At the r2SCAN meta-GGA level, recoil-free γ-ray resonance absorption by iridium-193 in La<sub>2</sub>Ir<sub>4</sub>SnAs<sub>3</sub> (space group P-4m2, no. 115) shows a mean isomer shift against Ir metal of -0.57 mm/s.
At the r2SCAN+U level, LaNiF<sub>5</sub> (space group C2/c, no. 15) shows a mean electron effective mass of 29.00 electron masses.
According to r2SCAN meta-GGA, Cs<sub>3</sub>Ba(AsO<sub>4</sub>)<sub>2</sub> (space group C2/m, no. 12) has an electron density of states mass of 5.2 m_e, an effective density of conduction states at 300 K of 2.9e+20 per cm³, a distance to the next conduction band of its spin of 3.77 eV, a distance to the conduction bottom of the other spin of 3.54 eV, a hole mass of 13 m_e and a hole density of states mass of 11 m_e.
According to r2SCAN meta-GGA, Y<sub>4</sub>Ag<sub>3</sub>Sn (space group I4/mmm, no. 139) has a mean Bader basin volume (Y) of 17.3 Å³, a mean Bader basin volume (Ag) of 30.3 Å³ and a mean Bader basin volume (Sn) of 37.0 Å³.